Simulation summary

The (10-10) surface of Sc3NiAl3Si2 (space group P-62m) (11.3 Å film) was studied in r²SCAN, where its average DOS within approximately ±0.2 eV of the Fermi level equals 0.311 states/eV per atom.

Within r²SCAN+rVV10, Sr$_{\mathrm{K}}$ in potassium sodium niobate (space group Pm, #6) (1 in 4) (remark: doubtful) is found to have a substitution energy of -2.41 eV.

Within PBEsol, BaMgAsH (space group P3m1, #156) is found to have a c$_{13}$ of 24.20 GPa, a c$_{33}$ of 36.01 GPa, a c$_{44}$ of 36.73 GPa, a Poisson's ratio (Hill) of 0.213, a longitudinal acoustic velocity (polycrystalline average) of 4.122 km s⁻¹ and a shear sound speed (polycrystalline) of 2.488 km s⁻¹.

Within AM05, strontium cobalt zinc oxide (Sr$_{3}$CoZnO$_{6}$) (space group R$\bar{3}$c, #167) is found to have an average DOS within approximately ±0.4 eV of the Fermi level of 0.360 states/eV per atom, a spin polarization near E$_{F}$ of -77.30 % and a maximum spin magnetic moment on a single atom of 0.758 Bohr magnetons.

The (101) surface of Zr5Fe4Co (space group P4/mmm) (9.2 Å film) was studied in EAM (force field), where its specific surface energy equals 2.59 J/m2.

An isolated sheet of scandium telluride (ScTe$_{3}$) (space group Cmcm, #63) (1 layer) was studied in r²SCAN+D3(BJ), where its average DOS within approximately ±0.2 eV of the Fermi level equals 0.217 states/eV per atom.

yttrium scandium indium nitride (Y$_{2}$Sc$_{4}$InN$_{7}$) (space group C2/m, #12) was studied in r²SCAN, where its lattice parameter a equals 14.31 angstrom, its b equals 3.291 angstrom and its unit-cell edge length c equals 8.016 angstrom.

Within PBEsol, PdCu19 (space group P4/mmm) is found to have a c$_{33}$ of 209.9 GPa, a c$_{44}$ of 99.92 GPa and a Poisson's ratio (Hill) of 0.338.

In substituting for Mn (next to 4 Br and 2 S) in MnBiS2Br (space group C2/m) (1 in 6) was studied in rev-vdW-DF2 (remark: not the ground state), where its total spin moment per cell equals 24 Bohr magnetons and its maximum spin magnetic moment on a single atom equals 4.307 Bohr magnetons.

Within r²SCAN+D3(BJ), the (001) surface of Cs2IrOCl5 (space group Cmcm) (17.3 Å film) is found to have a theoretical E$_{gap}$ of 1.44 eV.

The (110) facet of IrRhCoAl$_{3}$ intermetallic (space group P4mm, #99) (6.2 Å film) was studied in PBEsol, where its WF equals 4.96 eV.

The (110) facet of FePdNi$_{4}$ intermetallic (space group C2/m, #12) (12.8 Å film) was studied in r²SCAN, where its WF equals 4.49 eV.